Computed values

crystal & symmetry & functional & result \\
\hline
Al7PAs4Sb2 & R3m & PBEsol & second-order elastic constant C33 132.8 GPa; second-order elastic constant C44 31.21 GPa; Poisson's ratio (Voigt–Reuss–Hill average) 0.271; empirical-model Hv 5.457 GPa; polycrystalline longitudinal elastic wave velocity v_l 5.546 km s⁻¹; shear sound speed (polycrystalline) 3.108 km s⁻¹ \\
Mo1 O12 Sc6 & R-3, no. 148 & PBEsol0 & second-order elastic constant C33 345.2 GPa; second-order elastic constant C44 103.2 GPa; Poisson's ratio (Voigt–Reuss–Hill average) 0.307; polycrystalline longitudinal elastic wave velocity v_l 8.240 km s⁻¹; shear sound speed (polycrystalline) 4.346 km s⁻¹; elastic Debye temperature θ_D 650.9 K \\
Sc3 Y4 & I4/mmm, no. 139 & PBEsol & second-order elastic constant C33 61.24 GPa; second-order elastic constant C44 34.58 GPa; Poisson's ratio (Voigt–Reuss–Hill average) 0.282; polycrystalline longitudinal elastic wave velocity v_l 4.284 km s⁻¹; shear sound speed (polycrystalline) 2.360 km s⁻¹; elastic Debye temperature θ_D 259.0 K \\
MAX-phase V2GaC & - & PBEsol & second-order elastic constant C33 326.9 GPa; second-order elastic constant C44 154.4 GPa; Poisson's ratio (Voigt–Reuss–Hill average) 0.213; polycrystalline longitudinal elastic wave velocity v_l 7.500 km s⁻¹; shear sound speed (polycrystalline) 4.527 km s⁻¹; elastic Debye temperature θ_D 658.5 K \\
Co9 Cr1 V2 & P4/mmm, no. 123 & r2SCAN & second-order elastic constant C33 443.0 GPa; second-order elastic constant C44 219.7 GPa; Poisson's ratio (Voigt–Reuss–Hill average) 0.245; polycrystalline longitudinal elastic wave velocity v_l 7.503 km s⁻¹; shear sound speed (polycrystalline) 4.362 km s⁻¹; elastic Debye temperature θ_D 660.2 K \\
Sc4AgNi2Li & R-3m & PBEsol & second-order elastic constant C33 128.7 GPa; second-order elastic constant C44 34.23 GPa; Poisson's ratio (Voigt–Reuss–Hill average) 0.333; polycrystalline longitudinal elastic wave velocity v_l 5.128 km s⁻¹; shear sound speed (polycrystalline) 2.564 km s⁻¹; elastic Debye temperature θ_D 333.1 K \\
C4 O1 V4 W1 & R-3m, no. 166 & r2SCAN & second-order elastic constant C33 484.6 GPa; second-order elastic constant C44 117.0 GPa; Poisson's ratio (Voigt–Reuss–Hill average) 0.297; polycrystalline longitudinal elastic wave velocity v_l 7.812 km s⁻¹; shear sound speed (polycrystalline) 4.196 km s⁻¹; elastic Debye temperature θ_D 662.4 K \\